Calculated properties

With r2SCAN, we obtain for Hf3Rh2PdGaAl2 [No. 38] a states at the Fermi level of 0.45 per eV per atom. Calculations on Zr4Ni3Rh [No. 25] with r2SCAN yield a states at the Fermi level of 0.68 per eV per atom. With r2SCAN, we obtain for Ca2Ag2Al [No. 71] a states at the Fermi level of 0.39 per eV per atom. Calculations on famatinite Cu3SbS4 [No. 121] with r2SCAN yield a states at the Fermi level of 0.13 per eV per atom. Calculations on CaLa2P2 [No. 127] with r2SCAN+rVV10 yield a states at the Fermi level of 0.33 per eV per atom. With r2SCAN, we obtain for TaPd4Cu [C2/m] a states at the Fermi level of 0.41 per eV per atom. With r2SCAN, we obtain for Y3Pt2Zn9 [Immm] a states at the Fermi level of 0.41 per eV per atom. With r2SCAN, we obtain for Sc2MgTi [P4/mmm] a states at the Fermi level of 0.33 per eV per atom. Calculations on La2PdPtSi4 [No. 38] with r2SCAN yield a states at the Fermi level of 0.35 per eV per atom. With r2SCAN, we obtain for Zr4InBi2 [No. 122] a states at the Fermi level of 0.79 per eV per atom. Calculations on Ag4SO4 [I-42m] with r2SCAN yield a states at the Fermi level of 0.021 per eV per atom. With r2SCAN, we obtain for Al5Si [No. 189] a states at the Fermi level of 0.39 per eV per atom. Calculations on La2Ir3Si [R-3m] with r2SCAN yield a states at the Fermi level of 0.54 per eV per atom. Calculations on Sr3Mg2Bi4 [No. 12] with r2SCAN+rVV10 yield a states at the Fermi level of 0.59 per eV per atom. Calculations on YPd4In8 [I4/mmm] with r2SCAN yield a states at the Fermi level of 0.31 per eV per atom. With r2SCAN, we obtain for YPd5Ga2 [No. 71] a states at the Fermi level of 0.42 per eV per atom. Calculations on TaTe3 [No. 11] with r2SCAN+rVV10 yield a states at the Fermi level of 0.21 per eV per atom. With r2SCAN, we obtain for Ru2NiSi [No. 123] a states at the Fermi level of 0.53 per eV per atom. Calculations on Ag6Te2Se [No. 12] with r2SCAN yield a states at the Fermi level of 0.008 per eV per atom. Calculations on SrCo6S8 [R-3] with r2SCAN yield a states at the Fermi level of 0.52 per eV per atom. With r2SCAN, we obtain for ZrNi5 [No. 191] a states at the Fermi level of 0.80 per eV per atom. With r2SCAN, we obtain for Sc4Ni3Si [No. 25] a states at the Fermi level of 0.89 per eV per atom. Calculations on NpAm4O10 [No. 139] with r2SCAN yield a states at the Fermi level of 0.62 per eV per atom. With r2SCAN, we obtain for α-V3S a states at the Fermi level of 0.76 per eV per atom.